DFT results

r2SCAN meta-GGA run on rhombohedral LaAlO3 (space group R-3c), interstitial H next to interstitial H, in its lowest form at each charge (remark: rough, as the host's stress is far from linear; not checked against measurements) finished: pressure coefficient of the transition level's height above the valence band (+2/0) = -1 meV/GPa, pressure coefficient of the transition level's depth below the conduction band (+2/0) = -5 meV/GPa
HSE06 hybrid DFT run on bixbyite In2O3, Tc-for-In substitution, in its lowest form at each charge (remark: an unsure charge correction; not checked against measurements) finished: pressure coefficient of the transition level's height above the valence band (+3/+2) = -32 meV/GPa, pressure coefficient of the transition level's depth below the conduction band (+3/+2) = 69 meV/GPa